Simulation summary

| crystal | symmetry | system | method | result |
|---|---|---|---|---|
| Ta6AlGe | Pm-3 | - | DFT (r2SCAN) | DOS within ~0.2 eV of EF 1.196 states/eV per atom |
| La3In2Ga | P-3m1 | -0.75% uniaxial strain along [11-20] | r2SCAN+D3(BJ) | DOS within ~0.2 eV of EF 0.484 states/eV per atom; strain energy 0.299 meV/atom; uniaxial tensile stress (negative in compression) -0.440 GPa |
| GeSiC | P3m1 | -2% uniaxial strain along [0001] | hybrid DFT (HSE06) | V/N 13.9 Å^3/atom |
| BaGa2O4 | Fd-3m | - | DFT-PBEsol | V/N 13.4 Å^3/atom |